the study of doping limits (r²SCAN, against HSE06's band edges) gives InPS4 in I-4 a lowest Fermi level attainable by p-type doping, referenced to the VBM of 0.42 eV. DD-r²SCANH with spin-orbit coupling gives BaMg2GaAlN4 in No. 10 an excess of the smallest direct bandgap over the fundamental bandgap at the DD-r2SCANH level of 0.00 eV. r²SCANh predicts that BiRhHf16Ti6O48 in Cmmm has a calculated band gap with SOC of 1.93 eV, a density ρ of 8.18 g/cm³ and a signed distance to the hull of all other phases (positive above) of 71 meV per atom. HSE predicts that Y4Ag3F18 in No. 217 has a calculated band gap Eg of 2.4 eV.